First-principles data

Calculations on a silicon-for-molybdenum substitution (Si(Mo)) in Mo3Al (space group No. 223) with RPBE (remark: not checked against measurements) yield a formation energy relative to the most stable Si site in the extreme Mo-rich limit, where a native defect has zero formation energy of 3.08 eV, a formation energy relative to the most stable Si site in the extreme Al-rich limit, where a native defect has zero formation energy of 0.57 eV and a relative formation energy of Si (most stable site = 0) at chemical potentials midway between the two limits of 1.82 eV.